formula & symmetry & system & theory & remark & result & observed \\
\hline
triclinic Cu$_2$TeI$_3$Br$_3$ & P1, #1 & - & r²SCAN+rVV10 & doubtful & hole effective mass m$_h$* harmonically averaged over directions 0.823 mₑ & - \\
Sc2GeO5 & Cmc21 & - & MACE-MPA-0 (machine-learned potential) & - & lowest optical phonon frequency at Γ (imaginary shown as negative) -33.86 cm⁻¹ & - \\
hexagonal Zr$_3$ZnPtNiAl$_3$ & P$\bar{6}$, #174 & - & MACE-MPA-0 (machine-learned potential) & - & bulk modulus K 126 GPa & - \\
Y4CSeS2 & P2/m & - & HISS & - & D(E) averaged from about 0.2 eV below to about 0.2 eV above E$_F$ 0.228 states/eV per atom & - \\
trigonal ordered GaTe$_{0.5}$S$_{0.5}$ & P$\bar{3}$m1, #164 & - & HSEsol & - & computed band-gap energy 1.45 eV & - \\
YAlO3 & Pnma & +2.4% uniaxial strain along [100], other dimensions held & r2SCAN meta-GGA & - & ε(0) 17.5 & unstrained YAlO3 (Pnma): static permittivity = 16 (298 K) \\
orthorhombic lead titanium tin oxide (PbTi$_2$SnO$_6$) & Amm2, #38 & biaxially strained by +3.6% in the (001) plane & TASK & - & computed E$_g$ (direct) 1.718 eV & - \\
tetragonal BiSeO & I4/mmm, #139 & under uniaxial strain of -1% in the [001] direction & r2SCAN meta-GGA & - & lowest optical phonon frequency at Γ (imaginary shown as negative) 50.42 cm⁻¹ & - \\
tetragonal ordered Cs$_{0.5}$Rb$_{0.5}$CaSb & P4mm, #99 & - & DFT (PBEsol) & - & ε(0) 11.7 & - \\
AcCuF6 & C2/m & - & r²SCAN+rVV10 & - & largest local spin magnetic moment μ$_{spin}$ 1.234 μB & - \\
orthorhombic cobalt zirconium tantalum silicide (Co$_4$ZrTaSi$_4$) & Cmmm, #65 & biaxially strained by -0.8% in the (001) plane & PET-MAD-S 1.6 (machine-learned potential) & - & ΔE vs. the undeformed cell 2.167 meV/atom; mean in-plane stress σ$_∥$ (positive = tensile) -3.403 GPa & - \\
orthorhombic hafnium vanadium titanium nitride (Hf$_2$VTiN$_4$) & Pmm2, #25 & cell parameters taken from Hf$_2$ZrTiN$_4$ & r2SCAN meta-GGA & - & net spin moment 0.22 Bohr magnetons per atom & - \\
Y3CdAl3Ge2 & P-62m & - & r2SCAN meta-GGA & - & D(E) averaged from about 0.2 eV below to about 0.2 eV above E$_F$ 0.337 states/eV per atom & - \\
CsGeSb & P3m1 & - & DFT (PBEsol) & - & isotropic shear modulus μ (Hill approximation) 15.63 GPa; aggregate Young's modulus Y (VRH) 39.56 GPa; elastic stiffness constant C$_{11}$ 55.75 GPa; elastic stiffness constant C$_{12}$ 16.62 GPa; elastic stiffness constant C$_{13}$ 18.11 GPa; elastic stiffness constant C$_{33}$ 38.99 GPa & - \\
zinc-blende cadmium telluride & - & shear strain of +3.38% between the [001] and [110] directions & PET-MAD-S 1.6+D3(BJ) (machine-learned potential) & doubtful & mean κ$_{lat}$ (T = 300 K) 5.267 W m⁻¹ K⁻¹; lattice thermal conductivity (κ$_{xx}$ + κ$_{yy}$ + κ$_{zz}$)/3 at 300 K with one isotope per element 5.383 W m⁻¹ K⁻¹ & unstrained CdTe (zincblende, F-43m): thermal conductivity = 0.0628 W/(cm K), or 6.28 W/(m K) (approximate) \\
KMgCuS2 & P2/c & at 1.5 GPa & DFT (PBEsol) & - & computed band-gap energy 2.16 eV & - \\